Formula; Functional; Closest atomic contact across the interface [Å]; Interface dipole potential [eV]
film of Fm-3m PrH2 (111) on Fm-3m YN (100); r2SCAN+rVV10; 2.29; 0.19